Crystal, Symmetry, System, Method, Remark, Result, experimental value
MnTe, Cmcm, -, PBEsol, -, cell parameter along the b axis 7.336 Å, -
Co₃Ni₂Si₁₀, "C2/m, #12", -, PBE, -, average DOS within approximately ±0.4 eV of the Fermi level 0.231 states/eV per atom, -
In₃Al₃N₂Sb₄, "P3m1, #156", -, PBEsol, -, "volumetric mass density 5.269 g/cm³; avg. NN distance r_NN 2.394 Å; lattice constant a 4.046 Å; unit-cell parameter c 20.90 Å; ⟨d_NN⟩ (Sb site, 4-fold coordination) 2.688 Å", -
WV₃O₈, "Cmmm, #65", -, PBEsol, -, average DOS within approximately ±0.4 eV of the Fermi level 0.497 states/eV per atom; spin polarization near the Fermi level 52.13 %; maximum local spin moment 1.073 μB, -
AuCu5I6, P3m1, -2% biaxial strain in the (11-20) plane, PBEsol, -, computed band-gap energy 0.81 eV, -
rutile TiO2, P42/mnm, "+1.5% biaxial strain in the (001) plane, other dimensions held", PBE, -, computed band-gap energy 1.90 eV, "unstrained TiO2 (rutile, P42/mnm): band gap 3.0 eV (direct)"
pyrochlore Y₂Mn₂O₇, -, ε_biax = +0.75% in the (001) plane, SCAN, -, maximum local spin moment 2.797 μB, -
AsI₃ (arsenic triiodide), "R3̄, #148", pressurized to 0.5 GPa, r2SCAN+D3(BJ), doubtful, hole effective mass (harmonic mean over directions) 1.014 m_0, -